Simulation summary

| formula | space group | method | Hill-averaged shear modulus GH [GPa] | isotropic Young's modulus in the Voigt–Reuss–Hill (VRH) scheme [GPa] | Voigt-Reuss-Hill Poisson ratio ν_VRH | polycrystalline longitudinal elastic wave velocity vl [km/s] | aggregate shear-wave velocity VS [km/s] | θD^el [K] |
|---|---|---|---|---|---|---|---|---|
| Rb2Li2GeO4 | No. 12 | MACE-MPA-0 (machine-learned potential) | 37.15 | 92.87 | 0.250 | 4.977 | 2.873 | 402.1 |